Calculated properties

formula & symmetry & theory & result \\
\hline
Sr$_{2}$Cu$_{3}$ & R$\bar{3}$m & r2SCAN & formation energy 0.05 eV atom⁻¹ \\
InF & P4/nmm & r²SCAN+rVV10 & net spin moment 0.00 μ_B/atom \\
CaSiO(OH)3Cl & P1 & r²SCAN+rVV10 & formation energy -2.14 eV atom⁻¹ \\
Yb$_{2}$Pt$_{3}$ & R$\bar{3}$m & r2SCAN & net spin moment 0.00 μ_B/atom \\
SrPdS$_{2}$ & Cmcm & HSE06 & theoretical minimum direct band gap 1.44 eV \\
LuO(OH) & P2$_{1}$/m & r²SCAN+D4 & theoretical density 8.42 g/cm3; formation energy with respect to competing phases -24 meV/atom \\
Ca$_{4}$SiSBr$_{2}$ & Imma & r²SCAN+rVV10 & atomic volume 27.1 Å3/atom \\
CsZnP & P6$_{3}$/mmc & r²SCAN+rVV10 & formation energy with respect to competing phases -79 meV/atom \\